{"compound": "Sr2HfSnO6", "space_group": "C2/m", "system": "+2% biaxial strain in the (001) plane", "method": "MACE-MPA-0 (machine-learned potential)", "volume [Å³ per atom]": 14.1}